Calculated properties

1. Cu2HgSnTe4 (I-42m), Si substituting for Te, 1 in 16: r2SCAN+D3(BJ)-ATM+SOC (remark: doubtful: it includes the strain energy of another functional's geometry) substitution energy 1.62 eV
2. Ca2Ni3As4 (P4mm), P substituting for As (5-fold site), 1 in 16: r2SCAN+SOC (remark: doubtful: it includes the strain energy of another functional's geometry) substitution energy -0.45 eV
3. Sr$_{2}$AuBi, (110) thin film, about 8 Å thick, with antimony in place of the outermost bismuth: DFT (PBEsol) mean distance to the nearest neighbour 3.281 Å, height between the outermost atoms 5.646 Å, distance from a replaced site to the nearest atom of the rest of the film 3.370 Å
4. wolframite-type scandium tantalate (P2/c), Lu$_\text{Ta}$ center, x_Lu = 25%: LAK theoretical widest gap near the Fermi level 4.006 eV, theoretical gap between filled and empty levels 0.077 eV
5. Nb$_{3}$WMo$_{2}$ (Imma), (001) surface, t$_{film}$ = 13.6 Å: r2SCAN meta-GGA surface energy 2.86 J/m²
6. Zr4C2SbS (P-6m2), Hf substituting for Zr (site 1 of 2), 1 in 16: DFT-LDA (remark: doubtful: it includes the strain energy of another functional's geometry) substitution energy 0.08 eV
7. silver: DFT-LDA (remark: doubtful) density of states within about 0.4 eV of the Fermi level 0.286 states/eV per atom
8. chalcostibite copper antimony disulfide, Ge$_\text{S}$ center (3-fold site), 1-in-16 replacement: DFT (PBEsol) (remark: doubtful) substitution energy 1.88 eV
9. W3Mo2Si10 (I4/mmm), As substituting for Si (site 3 of 5), 5% As: r2SCAN meta-GGA density of states within about 0.4 eV of the Fermi level 0.144 states/eV per atom
10. CdAlAsSe (R3m), (11$\bar{2}$0) surface, t$_{film}$ = 4.1 Å: TASK electron affinity 2.56 eV
11. FeNb2S6, sheet: HSE06 hybrid DFT work function 5.83 eV
12. Sr2CoZnO2Se2 (Cm): LDA+U largest spin moment on one atom 2.458 μB
13. InGeBr3 (R-3), (10-10) surface, 8.4 Å film: r2SCAN meta-GGA electron affinity 3.27 eV
14. CaPtZn2 (R3m): PET-OMat-S (machine-learned potential) shear modulus (Hill average) 20.77 GPa, Young's modulus (Hill average) 55.75 GPa, elastic constant C11 120.0 GPa, elastic constant C12 79.31 GPa, elastic constant C13 26.98 GPa, elastic constant C33 69.11 GPa
15. W2N (P63/mmc), neutral N vacancy, 24-atom cell, W-rich: r2SCAN meta-GGA defect formation energy 2.73 eV
16. trirutile zinc tantalate, Bi$_\text{Ta}$ center, 1-in-8 replacement: r2SCAN meta-GGA substitution energy 8.11 eV